Calculated properties

formula & space group & functional & result \\
\hline
Ru3Cu3Al2 & R-3m & SevenNet-l3i5 (machine-learned potential) & average volume per atom 14 Å3/atom \\
ZrNb$_{4}$TaN$_{6}$ & P3m1 & PET-OMat-S (machine-learned potential) & min. optical phonon freq. at Γ (imag. as negative) 70.35 cm⁻¹ \\